We ran DFT (r2SCAN) on Co4FeTi3B2 (P4/mbm) (remark: the magnetic order is undecided) and found that its largest local moment is 1.06 μB, its magnetization is 0.15 T and its modulus of the electron spin polarization P(E_F) is 78 %. When Cu3V5Nb2 (P-3m1) is calculated with DFT (r2SCAN), the largest local moment is 1.52 μB, the magnetization is 0.01 T and the modulus of the electron spin polarization P(E_F) is 3 %.